At the r²SCAN+rVV10 level, an Al atom (bonded to 2 C, and to Si of the surface) of intact adsorbed AlHMe2 on clean (010)-oriented NiSi surface (Pnma convention, b shorter than a and c) (areal coverage of 0.89 per square nanometer) (remark: the thin slab distorts; the surface is metastable, as it has a lower form; partly dissociated, with a bond stretched by over 18%; at best metastable, as a reacted form is lower) shows an Al–C bond length of 1.96 Å, an Al(adsorbate)-Si(surface) bond distance of 2.49 Å and a height z (z = 0 at the top heavy atom of the adsorbate-free surface) of 2.3 Å.